Simulation summary

We ran PBEsol (partly with r²SCAN force constants) + T-matrix and Boltzmann transport on phosphorus-site boron in zinc-blende AlP in #216 (defects of charge -2 at 1 × 10²⁰ cm⁻³, no scattering by free electrons or holes) (remark: the same calculation in r2SCAN missed its lab check on dopants that give free carriers; the defect's scattering is probably a little low) and found that its κ_lat at 300 K with boundary scattering (L = 20 nm) is 10.5 W/(m·K), its κ_lat at 300 K with boundary scattering (L = 100 nm) is 23.3 W/(m·K) and its κ_lat at 300 K with boundary scattering (L = 1000 nm) is 45.2 W/(m·K).

We ran harmonic transition-state theory on rev-vdW-DF2 on SiHOC(CH₃)(CHC(CH₃)(O))(a) fragmentation to acac(a) + SiH(a) on (110)-oriented CsCl-type RuSi with Ru and Si in the terminating layer (acac: acetylacetonate) (remark: this method missed its lab check on barriers; close to its periodic image, so may depend on the cell's size) and found that its log10(kf/s⁻¹) at 200 °C is 3.7, its log10(kf/s⁻¹) at 300 °C is 5.3, its log10(kf/s⁻¹) at 400 °C is 6.4 and its log10 of the backward rate constant in site⁻¹ s⁻¹ at 300 °C and unit coverages is 9.5.

When gaseous POBr⁻ (doublet, anion of: bromooxophosphorus) is calculated with ωB97X-D3(BJ), the phosphorus–oxygen distance is 1.505 Å, the phosphorus–bromine distance is 2.460 Å and the bond angle ∠(Br–P–O) is 108 °.

We ran HSE06 ΔSCF on r²SCAN geometries on an O atom (neighbours Ga at 1.90 Å (which has 4 O), Zn at 1.99 Å (4 O), In at 2.13 Å (6 O), In at 2.20 Å (6 O)) in amorphous In-Ga-Zn oxide (In:Ga:Zn = 1:2:1) (defect-free, quenched sample 4) (remark: not checked against measurements; a learned potential made the glass) and found that its XPS chemical shift ΔEb of the O 1s level relative to its mean in the defect-free film is 0.54 eV.

We ran r2SCAN on the hydrogen–oxygen complex (Hᵢ–O(F)) in cubic CaF₂ (charge 0, C3v symmetry, atom: the defect's H, with 1 O and 3 Ca as neighbours) and found that its largest eigenvalue of the on-site force-constant matrix (all other atoms held fixed) is 48.8 eV/Å², its second-largest eigenvalue of the single-atom Hessian (all other atoms frozen) is 2.30 eV/Å², its self-force constant along the softest principal axis with the rest of the lattice frozen is 2.28 eV/Å² and its harmonic ZPE(H) − ZPE(D) is 92 meV.

When the bond-breaking step that turns adsorbed ScCl₂ into adsorbed ScCl plus chlorine adatom on Al/Sc-terminated Al₃Sc(111) is calculated with harmonic transition-state theory on rev-vdW-DF2 (remark: this method missed its lab check on barriers), the log10(kf/s⁻¹) at 200 °C is 3.5, the log10(kf/s⁻¹) at 300 °C is 5.1, the log10(kf/s⁻¹) at 400 °C is 6.2 and the log10 of the backward rate constant in site⁻¹ s⁻¹ at 300 °C and unit coverages is 12.4.

We ran scalar-relativistic MP2 on a free pair of neutral nitrogen and tungsten atoms (zero of energy at infinitely separated atoms, lowest electronic state obtained) (remark: not checked against measurements; less sure, as one determinant describes the pair poorly) and found that its interatomic potential energy U(r) at r = 0.7 Å is 236.9 eV.

We ran HSE06 ΔSCF on r²SCAN geometries on an O atom (neighbours Ga at 1.86 Å (which has 4 O), Ga at 1.92 Å (5 O), In at 2.09 Å (4 O); 2.96 Å from the defect) at an O vacancy holding one H (charge +1; as H on metal; the missing O was bonded to 2 In and 2 Zn; nearest metals Zn at 1.7 Å, In at 2.3 Å, Zn at 2.4 Å, In at 2.8 Å and Zn at 4.3 Å) in a-InGaZnO₄ (low density, 5.24 g/cc) (remark: not checked against measurements; a learned potential made the glass; includes a lasting rearrangement of the glass; without the cell's charged background, about 0.2 eV higher per unit of positive charge) and found that its XPS chemical shift ΔEb of the O 1s level relative to its mean in the defect-free film is -0.26 eV.